{"compound": "fluorite-type PtSn2", "system": "Ge atom occupying a Pt lattice site, 1 out of 8", "method": "r²SCAN+SOC", "remark": "doubtful", "electronic DOS in a window of about ±0.4 eV centered on the Fermi energy [states/eV per atom]": 0.414}
{"compound": "Ti4CrGa3", "space_group": "I4/mmm", "system": "Ta substituting for Ti, 1 in 16", "method": "MS-PBEl", "electronic DOS in a window of about ±0.4 eV centered on the Fermi energy [states/eV per atom]": 0.658}
{"compound": "6R-tantalum disulfide", "system": "Mo atom occupying a Ta lattice site (site 1 of 2), 1 out of 8", "method": "LDA", "remark": "doubtful: it includes the strain energy of another functional's geometry", "energy of substitution [eV]": 1.28}
{"compound": "Sr2RuAgO6", "space_group": "R3", "system": "Cs substituting for Sr (6-fold site), 1 in 8", "method": "PBEsol", "total magnetic moment per cell [μB]": 3, "largest local spin magnetic moment μ_spin [μB]": 0.747}
{"compound": "SrCaCoMoO6", "space_group": "I-4, no. 82", "method": "LDA", "remark": "doubtful: it includes the strain energy of another functional's geometry", "E_f [eV per atom]": -2.56}
{"compound": "Mg-Pd-Bi compound Mg2PdBi", "space_group": "P4/mmm, no. 123", "system": "Ag atom occupying a Mg lattice site, 1 out of 16", "method": "HSE06", "energy of substitution [eV]": 0.60}
{"compound": "Sc6As4SeS", "space_group": "C2, no. 5", "method": "r2SCAN", "E_f [eV per atom]": -1.78}
{"compound": "SrAu2Ga", "space_group": "P63/mmc", "system": "(11-20) surface, 11.3 Å film", "method": "r2SCAN", "E_surf [J/m2]": 0.79}
{"compound": "Co3Si (cobalt silicide)", "space_group": "Cmcm, no. 63", "system": "(010) surface plane, thickness t = 7.3 Å", "method": "r2SCAN", "WF [eV]": 4.77}
{"compound": "La2RuNi3Si4", "space_group": "P-4m2", "method": "MACE-MPA-0 (machine-learned potential)", "arithmetic mean of the Voigt and Reuss shear moduli [GPa]": 51.95, "polycrystalline Young's modulus (Hill) [GPa]": 133.7, "c11 [GPa]": 182.6, "c12 [GPa]": 55.10, "c13 [GPa]": 79.41, "c33 [GPa]": 148.0}
{"compound": "NbW2MoS8 (niobium tungsten molybdenum sulfide)", "space_group": "Pm, no. 6", "method": "r2SCAN", "remark": "doubtful: it includes the strain energy of another functional's geometry", "E_f [eV per atom]": -1.02}
{"compound": "InGa5P4As2", "space_group": "C222, no. 21", "system": "Zn atom occupying a Ga lattice site (site 1 of 3), 1 out of 10", "method": "HSE06", "calculated maximum bandgap in the neighbourhood of the Fermi energy [eV]": 1.586, "calculated ε(lowest unoccupied) − ε(highest occupied) [eV]": 0.000}
{"compound": "CuAlF6 (copper aluminum fluoride)", "space_group": "R-3, no. 148", "system": "neutral Al-site vacancy, relative to the pure elements, supercell of 32 atoms", "method": "PET-OMat-S (machine-learned potential)", "formation energy E_f [eV]": 15.48}
{"compound": "In3Au3PdSn2", "space_group": "P3m1", "system": "neutral In vacancy (6-fold site), 36-atom cell", "method": "r2SCAN", "electronic DOS in a window of about ±0.4 eV centered on the Fermi energy [states/eV per atom]": 0.358}
{"compound": "NbPd2", "space_group": "Immm", "system": "Zn substituting for Pd, 1 in 18", "method": "PBEsol", "energy of substitution [eV]": 0.32}
{"compound": "Hg2Zn2S3Se", "space_group": "Cm, no. 8", "method": "Stillinger-Weber (force field)", "mean atomic volume [Å^3/atom]": 23.2}